DFT results

r2SCAN+rVV10 run on clean Si(001)-(2×1) surface with rebonded SB step edges, reaction AsH2C(CH3)3(g) → AsHC(CH3)3* + H* (dissociative adsorption) at the two atoms of the upper terrace's last dimer (bare Si and bare Si), surface cell area 4.73 nm² (remark: this method missed its lab check on barriers; a bare dimer is flat rather than buckled in some state; a structure isn't fully relaxed; the steps were kept buckled, though a level form with spins is lower in some methods) finished: reverse barrier = 1.73 eV
optB88-vdW//rev-vdW-DF2 run on H/RuAl(100) adlayer system with atomic H on the Al termination, 1.07 nm² surface supercell (remark: not checked against measurements; lies above a mixture of thinner and denser layers in rev-vdW-DF2) finished: mean energy of formation per adsorbate from H2(g) at 3.7 per nm² = -0.18 eV, mean energy of formation per adsorbate from H2(g) at 7.4 per nm² = -0.19 eV, mean energy of formation per adsorbate from H2(g) at 11.2 per nm² = -0.19 eV, mean energy of formation per adsorbate from H2(g) at 14.9 per nm² = -0.20 eV
harmonic transition-state theory on r2SCAN+rVV10//rev-vdW-DF2 run on the reaction AlH2(CH2CHCH2)* → AlH2* + CH2CHCH2* on Al/Rh-terminated RhAl(110) (remark: the same calculation in rev-vdW-DF2 missed its lab check on barriers) finished: lg(k_fwd/s⁻¹) at 200 °C = 7.4, lg(k_fwd/s⁻¹) at 300 °C = 7.9, lg(k_fwd/s⁻¹) at 400 °C = 8.4, log₁₀(k_−1/s⁻¹), reverse step, per site with θ = 1 for each reacting adsorbate, T = 300 °C = 8.2, reactive sticking coefficient at 300 °C (log10) = 0.0
r2SCAN+rVV10 run on rutile-phase TiO2 containing 2 Sc and 1 Mo in place of Ti atoms per 8 formula units, minimum-energy arrangement among those tried, cell and ions relaxed to zero stress, Imm2, a ≤ b along the undistorted rutile axes (remark: not checked against measurements) finished: unit-cell dimension a = 4.666 Å, b-axis lattice constant = 4.666 Å, lattice constant c = 3.040 Å, V_cell/Z = 33.06 Å3, maximum deviation of the cell angles from 90° = 2.7 degrees
r2SCAN+rVV10 + harmonic transition-state theory on rescaled r2SCAN geometries and vibrations run on nickel monoaluminide in Pm-3m, diffusion of interstitial P (remark: not checked against measurements; most of the impurity would be trapped at vacancies, so a measured diffusivity would be lower) finished: log10 of the diffusion coefficient in m²/s at 100 °C = -9.4, log10 of the diffusion coefficient in m²/s at 400 °C = -8.5, log10 of the diffusion coefficient in m²/s at 800 °C = -8.2, apparent activation energy of the diffusion coefficient at 400 °C = 0.14 eV, log₁₀[D₀/(m² s⁻¹)] at 400 °C = -7.5
transition-state theory on optB88-vdW//r2SCAN+rVV10 run on amorphous HfO2 with 6.7 OH per nm², (cyclopentadienyl)tris(dimethylamido)hafnium adsorbed on a full inhibitor layer of acetylacetone (enol) (bound by Hacac + OH* → C5H7O2* + H2O; 3.3 per nm²), 1.19 nm² cell (remark: not checked against measurements; one patch of a glass that a learned potential made; with estimated vibrations) finished: lg(k_des/s⁻¹), molecular desorption, T = 150 °C = 8.6, lg(k_des/s⁻¹), molecular desorption, T = 250 °C = 10.6, lg(k_des/s⁻¹), molecular desorption, T = 350 °C = 12.0
DFT-r2SCAN run on low-density a-InGaZnO4 model with ρ = 5.53 g·cm⁻³, O atom (bonded to 1 In, 1 Ga and 1 Zn; 3.64 Å from the defect) at an O vacancy (charge 0; the missing O was bonded to 3 In; nearest metals In at 1.8 Å, In at 2.3 Å, In at 2.3 Å, Ga at 3.6 Å and Zn at 3.6 Å) (remark: not checked against measurements; a learned potential made the glass; with the core hole its sign may differ) finished: initial-state O 1s core-level shift (CLS) from the mean O binding energy in the defect-free film = 0.02 eV, O 1s binding energy shift in the initial-state approximation, relative to the same atom without the defect = 0.00 eV
r2SCAN+rVV10 run on bare Ru(0001) surface, tetrakis(dimethylamido)hafnium adsorbed on a full inhibitor layer of diethyl sulfide (bound by Et2S → C2H5S* + C2H5*; 2.5 per nm²), less one molecule per cell,, 1.57 nm² surface unit cell finished: closest H···Ru contact, H of the molecule to Ru of the surface = 2.09 Å, vertical position of the precursor's Hf atom relative to the topmost non-hydrogen atom of the unperturbed layer, positive above = 1.3 Å, Q_Bader(adsorbate) = -0.01 e
DFT-HSE06 run on alpha-quartz silica, H interstitial, spin-polarized, total moment 1 μB at charge state 0 and 0 μB at charge state -1 (remark: one charge is never the lowest (negative U); one vibration describes it poorly; such values missed their lab check) finished: Huang–Rhys factor S for relaxation in charge state 0 from the geometry of charge state -1 = 70, effective harmonic phonon energy of the q = 0 potential energy curve in the 0/-1 configuration coordinate diagram = 33 meV, Huang–Rhys factor S for relaxation in charge state -1 from the geometry of charge state 0 = 40, effective harmonic phonon energy of the q = -1 potential energy curve in the 0/-1 configuration coordinate diagram = 63 meV, photoluminescence linewidth at 0 K for recombination of a valence-band hole with the defect in charge state -1 = 0.72 eV
DD-RSH-CAM run on rhombohedral yttrium oxyfluoride, Ru atom occupying an Y lattice site finished: photoluminescence linewidth at 300 K for recombination of a valence-band hole with the defect in charge state -1 = 0.75 eV
r2SCAN+rVV10 run on H/Si0.5Ge0.5(100)-(2×1) with two H per dimer (one on each atom), band of the Mo-Cl stretch of Cl bonded to Mo (mixed with the skeletal bend at Mo bonded to Cl, two O and Si; one mode per cell) at the reacting site after the step Si-H* + MoO2Cl2 → Si-MoO2Cl* + HCl, 1.2 nm² supercell (remark: one random arrangement of the alloy; the product may have lower forms) finished: harmonic vibrational wavenumber ν̃ = 429 1/cm, harmonic frequency ω of the deuterated analog (D for H) = 429 1/cm
DFT-r2SCAN run on amorphous In-Ga-Zn-O (In:Ga:Zn = 2:1:1), Zn atom (bonded to 4 O; to 3 O without the defect; 2.64 Å from the defect) at an O vacancy (charge +2; the missing O was bonded to 2 In and 1 Zn; nearest metals In at 2.5 Å, In at 2.5 Å, Zn at 2.6 Å, Ga at 2.7 Å and Ga at 3.4 Å) (remark: not checked against measurements; a learned potential made the glass; without the cell's charged background, about 0.2 eV higher per unit of positive charge; with the core hole its sign may differ) finished: initial-state Zn 1s core-level shift (CLS) from the mean Zn binding energy in the defect-free film = 0.15 eV, Zn 1s binding energy shift in the initial-state approximation, relative to the same atom without the defect = -0.30 eV